| Crystal | Symmetry | Theory | Remark | K/G | Speed of sound (longitudinal) [km s⁻¹] | Transverse wave speed c_T [km s⁻¹] | Average sound speed v_avg [km s⁻¹] | Debye temperature T_D [K] | Minimal lattice thermal conductivity (k_min) [W/(m K)] |
|---|---|---|---|---|---|---|---|---|---|
| C5 Hf4 Ta1 | R3̄m | r2SCAN | metallic, and in good metals electrons carry most of the heat | 1.26 | 6.46 | 4.01 | 4.42 | 572 | 1.5 |